Q: What does revPBE+D3(BJ)-ATM give for monoclinic GeSiN2O (space group P21, No. 4)?
A: The theoretical smallest direct gap is 3.958 eV.